Calculated properties

formula, system, functional, remark, ¹⁷O C_Q [MHz]
underdense amorphous InGaZnO4 of density 5.24 g/cm³, "O atom (bonded to 1 In and 2 Ga; 2.81 Å from the defect) at interstitial H (charge -1; as H on metal; nearest metals Ga at 1.6 Å, Zn at 3.1 Å, Zn at 3.2 Å, Ga at 3.2 Å and Zn at 3.3 Å)", LAK on r²SCAN geometries, such values missed their lab check; a learned potential made the glass; usually not the lowest form at this charge, 4.49